We ran HSE06 on Fr4Na4Te3Se [I4mm] (uniaxial strain ε = +1% along [110]) and found that its mean transverse strain is -0.314 %.
We ran r²SCAN on rutile SnO2 [P42/mnm] (-1.5% uniaxial strain along [110]) and found that its mean transverse strain is 0.218 %.
When Ga7AlS8 [P3m1] (uniaxial strain ε = -0.5% along [11-20]) is calculated with r2SCAN+D3(BJ), the mean transverse strain is 0.111 %.
When SnGe [P63mc] (+0.5% uniaxial strain along [0001]) is calculated with r²SCAN, the mean transverse strain is -0.081 %.
We ran r²SCAN on Ag3AuSe2 [R32] (uniaxial strain ε = +1% along [11-20]) and found that its mean transverse strain is -0.406 %.
We ran HSE06 on CaWO4 [I4_1/a] (uniaxial strain ε = -3% along [001]) and found that its mean transverse strain is 0.739 %.
When Ti4S5Te3 [P3m1] (uniaxial strain ε = +2.4% along [11-20]) is calculated with r2SCAN+D3(BJ), the mean transverse strain is -0.562 %.
When SrPd2In [P6_3/mmc] (uniaxial strain ε = -0.5% along [11-20]) is calculated with r²SCAN, the mean transverse strain is 0.183 %.
When SnSi7 [P3m1] (uniaxial strain ε = -2.4% along [1-100]) is calculated with r²SCAN, the mean transverse strain is 0.533 %.
When Ru (uniaxial strain ε = -3% along [11-20]) is calculated with r²SCAN, the mean transverse strain is 0.683 %.
When ZnSiN2 [R-3m] (uniaxial strain ε = +0.5% along [0001]) is calculated with r²SCAN, the mean transverse strain is -0.068 %.
We ran HSE06+D3 on LaFBr2 [P63/mmc] (-1.5% uniaxial strain along [11-20]) and found that its mean transverse strain is 0.455 %.
When h-BN (uniaxial strain ε = +3.6% along [1-100]) is calculated with r2SCAN+rVV10, the mean transverse strain is -0.388 %.
We ran r²SCAN on BaCa2P2 [P-3m1] (uniaxial strain ε = +3% along [11-20]) and found that its mean transverse strain is -0.927 %.
We ran r²SCAN on Ba4N2HI [R-3m] (+2.25% uniaxial strain along [0001]) and found that its mean transverse strain is -0.477 %.
When BaTiF6 [R-3m] (-1.2% uniaxial strain along [11-20]) is calculated with r²SCAN, the mean transverse strain is 0.341 %.
When NiSiO3 [R-3] (uniaxial strain ε = -0.75% along [0001]) is calculated with HSE06, the mean transverse strain is 0.149 %.
When AlB2-type YSi2 (uniaxial strain ε = +1.6% along [0001]) is calculated with r²SCAN, the mean transverse strain is -0.310 %.
We ran r²SCAN on CsKBrI [R3m] (+2% uniaxial strain along [0001]) and found that its mean transverse strain is -0.764 %.
We ran r2SCAN+rVV10 on Mo4STe7 [P3m1] (uniaxial strain ε = -1% along [0001]) and found that its mean transverse strain is 0.074 %.
When Pd2Ni [I4/mmm] (uniaxial strain ε = +3% along [001]) is calculated with r²SCAN, the mean transverse strain is -1.172 %.
We ran r²SCAN on Sc2MnAgC [P4/mmm] (+0.5% uniaxial strain along [001]) and found that its mean transverse strain is -0.093 %.
When BaPtZnIn [R3m] (+0.75% uniaxial strain along [0001]) is calculated with r²SCAN, the mean transverse strain is -0.139 %.
We ran r²SCAN on Zr2InN [P63/mmc] (+0.75% uniaxial strain along [0001]) and found that its mean transverse strain is -0.218 %.